{"compound": "Ir at the Σ3 (111)[1-10] symmetric tilt grain boundary in bcc Mo", "system": "one solute atom per 0.69 nm²", "method": "r2SCAN", "remark": "not checked against measurements", "solute segregation energy at the fracture surface, lowest-energy site of both surfaces, relative to a substitutional site in bulk Mo (negative means attraction to the surface) [eV]": -0.92}